Calculated properties

aluminum substituting for molybdenum at the (211) twin boundary in C11b MoSi2, 0.85 nm² per solute atom
functional: DFT-r2SCAN
remark: not checked against measurements
surface binding energy of the solute with respect to a substitutional site in bulk MoSi2, most stable site on either fracture surface, negative for binding: -3.16 eV